Simulation summary

GGA-PBE predicts that InAlO3 (R32) has a static dielectric constant κ of 13.9.